Computed values

binary-encounter-Bethe (BEB) theory on G0W0 levels//ωB97X-D3(BJ) gives gaseous InCl2(OCH2CF3) (name: dichloro(2,2,2-trifluoroethoxo)indium) (remark: not checked against measurements) a total ionization cross section at an incident electron energy of 100 eV of 18.8 Å², a total ionization cross section at an incident electron energy of 200 eV of 16.0 Å², a total ionization cross section at an incident electron energy of 500 eV of 10.1 Å² and a total ionization cross section at an incident electron energy of 1000 eV of 6.29 Å².

DFT-PBEsol predicts that the band of the As-Si stretch of Si bonded to As and three C (one mode per cell) at the reacting site after the step SiMe3(NMe2) → SiMe3* + NMe2* on adsorbate-free InAs(110) (computational cell 1.6 nm² in area) (remark: not checked against measurements; the product may have lower forms; rough, from few k-points) has an integrated IR absorption intensity per cell, summed over both in-plane polarisations of 16 km/mol.

ωB97M-V/SMD//B3LYP-D4 predicts that the second intermediate in the cleavage of the Zr–O bond of the ZrO2 cluster model Zr(OH)3-OZr(OH)3 by HF2⁻ in aqueous solution (6 further explicit waters, etchant at 1 mol/L, a path on which the metal first binds the new group; at this point: with the bond whole and a new group other than water on the metal) has a Zr-O WBO (bond to leaving group) of 0.42, a charge of the central Zr in Knizia's intrinsic atomic orbital scheme of 1.77 e and an IAO partial charge of the leaving oxygen atom of -0.81 e.

r2SCAN+rVV10 predicts that surface-hydroxylated m-ZrO2(001) having 7.5 bridging hydroxyls (OH) per nm² and then taking up 0.9 HCl/nm² (periodic surface cell, 1.07 nm² in area) has a vacuum-referenced VBM of the slab's upper half of -6.96 eV and a LUMO energy of the top half of the slab with respect to the vacuum level of -2.80 eV.